crystal & functional & result \\
\hline
P hopping along Si²⁺-NH(for O)-Si⁴⁺ at a rough Si(001)/SiO2 interface (across 6: Si-O-Si 132°) & HSE06 (CP2K, on relaxed structures, mesh: 1) & E$_m$ 1.63 eV \\
Σ9(114) W GB interstitially co-doped with P (position 1) and C (position 3) & r2SCAN (VASP, on a learned potential's structure, cutoff ev: 450, mesh ang: 32, semicore: True) & energy of segregation per defect -2.20 eV; E$_{GB}$ -0.66 J m⁻² \\
amorphous Mo$_{0.33}$Si$_{0.67}$ contact on Si (sample 3) with In at void site 2 of the film, next to 1 Mo and 7 Si atoms & r2SCAN (VASP, relaxed, k points: 4, spin orbit: False) & segregation energy ΔE$_{seg}$ vs. bulk -0.98 eV; change in electron Schottky barrier height -0.162 eV; added volume ΔV from the dopant 8.82 Å3 \\
the insertion of AlI into H3Si-OH & CCSD(T) at the basis limit & precursor complex binding energy 39.71 kJ/mol; barrier to insertion 39.49 kJ/mol; Δ$_r$E -123.85 kJ/mol \\
Sn for Si in plane 3 (site 3, with 4 Si as neighbours) at a contact of amorphous Ni0.50Si0.50 on Si, sample 2 & r2SCAN & added volume ΔV from the dopant 7.60 Å3; post-dopant-removal residual energy 0.00092 eV; unsigned residual change in volume following dopant removal 0.014 Å3 \\
Σ = 19 (331) CSL boundary in Ir with its loosely packed atom missing & r2SCAN (VASP, on a learned potential's structure, cutoff ev: 450, mesh ang: 32) & energy of segregation per defect -0.0400 eV; E$_{GB}$ 2.98 J m⁻² \\
(10$\bar{1}$1) grain boundary in Ru with O at interstitial sites 1 and 2 & r2SCAN (our DFT code, on a learned potential's structure, cutoff ev: 700, mesh ang: 32) & energy of segregation per defect -1.87 eV; E$_{GB}$ -3.93 J m⁻² \\
Si migration along O-Si⁴⁺-O at the Si(001)/SiO$_2$ interface under +0.7% strain (model A, around site 18, Si-O-Si angles 144° and 154°) & HSE06 (CP2K, on relaxed structures, auxiliary basis: admm-tz2p) & E$_m$ 1.99 eV \\
Ge-site S impurity in the a-Ti$_{0.50}$(Si,Ge)0.50 contact layer on Si$_{0.5}$Ge$_{0.5}$ (sample 10, site 11, coordination shell: 6 Ti, 2 Si) & HSE06 + spin-orbit coupling & segregation energy ΔE$_{seg}$ vs. bulk -2.64 eV; change in electron Schottky barrier height -0.05 eV \\
a Σ5(210) grain boundary in Cu with S in hole 1, in a 2-fold cell & r2SCAN & energy of segregation per defect -1.01 eV; E$_{GB}$ 0.44 J m⁻²; grain boundary expansion 0.810 angstrom; area-specific resistance 0.649 fΩ m² \\
pathway for SiHCl insertion into the H$_3$Si-SiHCl$_2$ bond & CCSD(T) at the basis limit & barrier to insertion 23.65 kJ/mol; Δ$_r$E -188.85 kJ/mol \\
O$_{ads}$ on Os(0001) (O$_2$ dose 3 L, dosing temperature 200 K) & BEEF-vdW (VASP) & differential O adsorption energy at the final coverage -1.65 eV; E$_{ads}$,avg(O) -2.04 eV \\